First-principles data

B3LYP-D4/C-PCM predicts that Si-N bond breaking by H$_{2}$F$_{3}$⁻ (aqueous, SiO_xN_y cluster model Si(OSiH$_{3}$)(NH$_{2}$)$_{2}$-NHSiH$_{3}$) (extra explicit waters: 3, etchant: 1 M, mechanism: associative) (remark: this method missed its lab check; probably overstates the barrier, as another protonated group would leave first; ωB97M-V's Si-N barriers are far below those from measured etch rates) has a ΔG at 25 °C from the lower to the upper of the two points defining the ωB97M-V barrier of 52.1 kJ mol⁻¹. r2SCAN ΔSCF on r2SCAN+rVV10 geometries predicts that a Zn atom (in C2H5Zn; bonded to C, and to 2 N of the surface) of reacted ZnEt2 (split into C2H5Zn (on N) and C2H5 (on Si)) on beta-Si$_{3}$N$_{4}$ (10-10) (clean surface) (coverage 0.76 × 10¹⁴ cm⁻²) (remark: not checked against measurements; other products may be lower) has a Zn 2p3/2 binding energy shift with respect to the Zn atom bonded to 2 C in ZnEt2 vapour of -1.28 eV, an initial-state part of the Zn 2p3/2 shift (relative to Zn bonded to 2 C in gaseous ZnEt2) of -0.02 eV and a final-state (screening) part of the Zn 2p3/2 shift (relative to Zn bonded to 2 C in gaseous ZnEt2) of -1.26 eV.